Computed values

Formula  Symmetry  Case  Method  Remark  Result
amorphous In-Ga-Zn-O (In:Ga:Zn = 3:2:1)  -  O atom (bonded to 3 In and 1 Zn; 2.89 Å from the defect) at interstitial H (charge +1; as a hydroxyl; nearest metals Ga at 2.4 Å, In at 2.6 Å, Zn at 2.6 Å, Ga at 2.8 Å and In at 3.1 Å)  LAK on r²SCAN geometries  such values missed their lab check; a learned potential made the glass  electric quadrupole coupling constant C_Q of the O-17 nucleus 1.37 MHz
antipolar Pbca polymorph of ZrO₂ containing 12.5% niobium in its cation sublattice and 6.25% nitrogen in its anion sublattice  -  fully relaxed, single Zr₂₈Nb₄O₆₀N₄ SQS  r²SCAN+rVV10  -  volume per cation 33.34 Å3
tetragonal P42/nmc HfO₂ with La and Nb substituting 12.5% and 12.5% of the cations, respectively  -  fully relaxed, single Hf₂₄La₄Nb₄O₆₄ SQS  r²SCAN+rVV10  this method missed its lab check  energy above the polar orthorhombic phase (Pca2_1) -27.0 meV per formula unit
Y/Mo co-substituted rutile TiO₂ (2 Y and 1 Mo per 8 f.u., each replacing one Ti)  -  zero-stress geometry, most favorable configuration found, SG Imm2, directions from the ideal rutile cell, a ≤ b  PBEsol on r²SCAN+rVV10 geometries  this method missed its lab check  aa component of the electronic dielectric tensor 5.38; bb component of the electronic dielectric tensor 5.38; optical permittivity ε_∞ along c 5.95
GaN  P6₃mc  wurtzite-type, uniaxial deformation normal to (112̄0) without Poisson relaxation  DFT-r2SCAN  -  length of the most stretched Ga–N bond at 15% tensile strain 2.116 Å; length of the most stretched Ga–N bond at 18% tensile strain 2.157 Å; length of the most stretched Ga–N bond at 21% tensile strain 2.204 Å; length of the most stretched Ga–N bond at 24% tensile strain 2.252 Å; length of the most stretched Ga–N bond at 27% tensile strain 2.300 Å; length of the most stretched Ga–N bond at 30% tensile strain 2.353 Å
β-Si₃N₄(0001) with 6.0 OH/nm² and 6.0 NH/nm²  -  tricarbonyl(trimethylenemethane)ruthenium adsorbed on a full inhibitor layer of bis(dimethylamino)dimethylsilane (bound by SiMe2(NMe2)2 + H* → SiC4H12N* + C2H7N; 2.0 per nm²), 1.50 nm² periodic slab, gas held at 10 Pa  transition-state theory on HSE06-D3(BJ)//r²SCAN+rVV10  not checked against measurements; the slab has a lower form; with estimated vibrations  common logarithm of the fraction of sites occupied by the intact molecule at equilibrium at 250 °C, disregarding reactions -10.0
pseudomorphic Rh on clean TiC(100)  -  3 ML film  r²SCAN+rVV10  -  work function (WF) 4.65 eV; minimum first-layer–substrate C distance 1.97 Å; first-layer Bader charge per atom -0.11 e; magnitude of the Hirshfeld spin moment per top-layer atom 0.25 Bohr magnetons; d-band centre of the outermost atomic layer, referenced to the Fermi energy -1.71 eV
cleavage of the Sn–O bond by aqueous OH⁻ in the Sn(OH)₃-OSn(OH)₃ cluster model of SnO₂  -  3 more waters included explicitly, 1 mol dm⁻³ etchant, proceeds by hydrolysis  ωB97M-V/C-PCM//B3LYP-D4  this method missed its lab check; includes the metal's uptake of water; the metal may hold too few waters; forms with a further bridge, which can be much lower, were left out  G(reactant complex) − G(separated reactants) at 25 °C -150.3 kJ mol⁻¹; Gibbs free energy of activation for Sn–O bond cleavage at 25 °C relative to the separated reactants -105.9 kJ mol⁻¹; relative Gibbs energy of the post-reaction complex (25 °C, separated reactants as zero) -107.8 kJ mol⁻¹
decomposition of surface-bound CH₃NH to surface-bound CH₂NH and hydrogen adatom on Ir(111)  -  -  optB88-vdW//rev-vdW-DF2  the same calculation in rev-vdW-DF2 missed its lab check  activation energy from the adsorbed reactant 0.67 eV
amorphous In-Ga-Zn oxide (In:Ga:Zn = 1:1:2)  -  Zn atom (bonded to 4 O; 3.29 Å from the defect) at interstitial H (charge +1; as a hydroxyl; nearest metals Zn at 2.3 Å, In at 2.6 Å, In at 2.8 Å, Ga at 2.8 Å and Zn at 3.3 Å)  DFT-r2SCAN  not checked against measurements; a learned potential made the glass; without the cell's charged background, about 0.2 eV higher per unit of positive charge; with the core hole its sign may differ  ΔE_B(Zn 1s, initial state) with respect to the pristine-film Zn average 0.08 eV; Zn 1s binding energy shift without final-state effects, relative to the same atom in the absence of the defect 0.03 eV
the reaction cyclo[CCHCHCHCHCH]* → CHCHCHCCHCH* on Ru(10-11)  -  -  r²SCAN+rVV10//rev-vdW-DF2  not checked against measurements  reaction energy with each species adsorbed separately -0.12 eV
clean (001) surface of C54-TiSi₂  -  reaction HfCl4 → HfCl3* + Cl* at a full inhibitor layer of trimethoxy(propyl)silane (bound by Si(nPr)(OMe)3 → SiC5H13O2* + CH3O*; 1.3 per nm²), 1.57 nm² periodic slab model  r²SCAN+rVV10  not checked against measurements; from a constrained structure, not a true saddle; the inhibitors move aside, over an unknown barrier; the slab has a lower form  ΔE_TS (vs. separated reactants) -2.71 eV; ΔE‡ shift of the TS level by the inhibitor (inhibited − uninhibited, best site on each) 0.68 eV
Ta(N(CH₃)₂)4* → Ta(N(CH₃)₂)3* + N(CH₃)₂* on the Al-terminated Al₃Ta(110) surface  -  -  rev-vdW-DF2  the barrier may be too low, as DFT didn't follow the whole path  length of the breaking Ta-N bond in the transition state 3.26 Å; imaginary frequency of the transition state (magnitude, rigid slab) 17 cm-1; transition-state net Bader charge of the adsorbate -1.43 e; zero-point energy contribution to the forward activation barrier -0.05 eV
AlN(101̄0) slab with each top Al terminated by a single NH₂ and each top N by a single H  -  C atom (in C9H24HfN3; bonded to 3 H and C; one of 3 alike) of the adsorbed product of the step N-H* + Hf(NEtMe)4 → N-Hf(NEtMe)3* + HNEtMe, coverage 1.08 × 10¹⁴ cm⁻²  PBEsol ΔSCF on r²SCAN+rVV10 geometries  not checked against measurements; the product may have lower forms  C 1s binding energy shift relative to C bonded to 3 H and one C in gas-phase Hf(NEtMe)4 -1.56 eV
diamond cubic Si  Fd3̄m  Al–Al defect pair (AlSi–AlSi), charge -1, spin 1/2, about D3d symmetry, nucleus: Si with 4 Si at 2.35 to 2.36 Å, 7.59 Å from the atom with the most spin, mean of 6 alike  DD-PBE0 on HSE06 geometries  -  N↑ − N↓ in the atom's Voronoi cell 0.006 electrons
InGaZnO₄  P2/m  Os at the Ga position (OsGa), Ga and Zn ordered in rows, charge +3, spin 1, about Cs symmetry, nucleus: O with 1 Os at 1.76 Å and 2 Zn at 2.15 Å, 1.76 Å from the atom with the most spin  DFT-HSE06  -  ¹⁷O HFC principal value A_ii (lowest in magnitude) 7.28 MHz; intermediate-magnitude principal value of the ¹⁷O hyperfine tensor 8.52 MHz; ¹⁷O HFC principal value A_ii (greatest in magnitude) -37.6 MHz; core-polarization contribution to the ¹⁷O isotropic hyperfine coupling constant 10.4 MHz